Calculated properties

Calculations on the reaction O-H* + Hf(NEtMe)4 → O-Hf(NEtMe)3* + HNEtMe (Hf(NEtMe)4 = tetrakis(ethylmethylamido)hafnium) at a full inhibitor layer of trimethoxy(propyl)silane (bound by Si(nPr)(OMe)3 + H* → SiC5H13O2* + CH4O; 2.5 per nm²), less one molecule per cell, on amorphous HfO2 film surface with an areal OH density of 6.7/nm² (lateral cell area: 1.19 nm²) with r2SCAN+rVV10 (remark: one patch of a glass that a learned potential made) yield a d(H–N) of the reacting pair at the TS of 1.38 Å, a d(Hf–O) of the reacting pair at the TS of 2.23 Å, a d(O–H) of the reacting pair at the TS of 1.17 Å and a d(Hf–N) of the reacting pair at the TS of 2.20 Å.

Calculations on the reaction N-H* + Hf(NMe2)4 → N-Hf(NMe2)3* + HNMe2 (Hf(NMe2)4 = tetrakis(dimethylamido)hafnium) at a full inhibitor layer of acetic acid (bound by AcOH + NH2* → C2H3O2* + NH3; 4.3 per nm²) on amorphous Si3N4 surface with 4.3 NH2 nm⁻² and 4.3 NH nm⁻² (lateral cell area: 1.16 nm²) with r2SCAN+rVV10 (remark: one patch of a glass that a learned potential made; the slab has a lower form) yield a d_short(H-N) of the reacting pairs at the TS of 1.04 Å, a transition-state H-N distance of the reacting pairs, longer of the two of 1.89 Å, a d_short(Hf-N) of the reacting pairs at the TS of 2.28 Å and a transition-state Hf-N distance of the reacting pairs, longer of the two of 3.38 Å.

Calculations on the reaction O-H* + Hf(NMe2)4 → O-Hf(NMe2)3* + HNMe2 (Hf(NMe2)4 = tetrakis(dimethylamido)hafnium) at a full inhibitor layer of trimethoxy(phenyl)silane (bound by SiPh(OMe)3 + H* → SiC8H11O2* + CH4O; 2.1 per nm²), less one molecule per cell, on amorphous SiO2 film surface with an areal OH density of 4.1/nm² (lateral cell area: 1.45 nm²) with r2SCAN+rVV10 (remark: an unconfirmed saddle; one patch of a glass that a learned potential made; the reference layer relaxed to a lower form; the slab has a lower form) yield a d(H–N) of the reacting pair at the TS of 2.07 Å, a d(Hf–O) of the reacting pair at the TS of 2.76 Å, a d(O–H) of the reacting pair at the TS of 0.99 Å and a d(Hf–N) of the reacting pair at the TS of 2.08 Å.

With r2SCAN+rVV10, we obtain for the reaction RuCp2 → C10H9Ru* + H* (by C-H scission, with the H going to the surface's N; RuCp2 = bis(cyclopentadienyl)ruthenium) at a full inhibitor layer of acetic acid (bound by AcOH → C2H3O2* + ½ H2; 5.6 per nm²), less one molecule per cell, on pristine (100) surface of TiN (lateral cell area: 1.78 nm²) a d(H–N) of the reacting pair at the TS of 1.24 Å, a d(C–H) of the reacting pair at the TS of 1.68 Å and a d(C–Ti) of the reacting pair at the TS of 2.27 Å.